First-principles data

When beta-HgS (F-43m) is calculated with WC (remark: doubtful: it includes the strain energy of another functional's geometry), the energy relative to the P63mc (form 1) phase is -1.59 meV atom⁻¹. We ran MACE-MPA-0+D3(BJ) (machine-learned potential) on AgH4BiO4 (P2/m, No. 10) and found that its formation energy is -1.01 eV per atom. When K3Cl2Br (P-3m1, No. 164) (-2% (0001) biaxial strain) is calculated with DFT-PBE, the length of lattice vector a is 5.338 Å, the density is 2.474 g/cm³, the average nearest-neighbour interatomic distance is 3.299 Å and the minimum first-shell coordination distance d_min of Br is 3.374 Å. When MgCdHg2Te4 (Pmm2, No. 25) (uniaxial [001] strain of -1.5%) is calculated with DFT-PBE, the V/N is 36.0 Å^3/atom. We ran DFT-PBE on La2Y3LuO9 (Cm, No. 8) and found that its V/N is 14.8 Å^3/atom. When Na3As-type lithium phosphide is calculated with MACE-MPA-0+D3(BJ) (machine-learned potential) (remark: without LO-TO splitting), the maximum zone-center phonon frequency (no LO-TO splitting) is 499 cm^-1. As measured, SiO2 (P42/mnm) has a formation enthalpy of -874.4 kJ/mol (stishovite, 298 K). When stishovite (silica) is calculated with DFT-PBE, the formation energy is -2.59 eV per atom. When a 2D form of NbMoSe2Te2 (+1.5% in-plane biaxial strain) is calculated with r2SCAN+rVV10 (remark: doubtful), the E_vac − E_F is 5.11 eV. When Ge3Si13 (Pm, No. 6) (under biaxial strain of +1.5% in the (001) plane, other dimensions fixed) is calculated with PET-OMat-S (machine-learned potential), the energy relative to the unstrained structure is 6.005 meV atom⁻¹ and the average in-plane normal stress (+ tensile, − compressive) is 2.935 GPa. When SnMgO2 (Imma, No. 74) (+3% (001) biaxial strain) is calculated with rev-vdW-DF2, the longest O bond length in the first coordination shell is 2.262 Å and the out-of-plane strain ε_⊥ for the (001) orientation is -3.674 %. We ran PET-OMat-S (machine-learned potential) on HfWO5 (Pm, No. 6) (-3% (010) biaxial strain) and found that its V/N is 13.5 Å^3/atom. We ran vdW-DF-C09 on SrGa2P2 (P63/mmc) and found that its bulk modulus B is 64 GPa. We ran DFT (r2SCAN) on BaZrAl8 (C2/m, No. 12) (uniaxial [010] strain of +1.2%) and found that its N(E) within ~0.2 eV of E_F is 0.346 states/eV per atom and its stress along the uniaxial loading direction (positive for tension) is 0.977 GPa. As measured, NbSe2 (P63/mmc) has a bulk modulus of 41 GPa. When 2H-NbSe2 (P63/mmc) is calculated with vdW-DF-C09, the bulk modulus B is 49 GPa. When W3Mo3B2P2 (Amm2, No. 38) (-2% (001) biaxial strain) is calculated with SCAN, the N(E) within ~0.2 eV of E_F is 0.498 states/eV per atom. We ran DFT (LDA) on NiCu5Al2 (R-3m) (-3% biaxial strain in the (11-20) plane, other dimensions held) and found that its N(E) within ~0.2 eV of E_F is 0.298 states/eV per atom.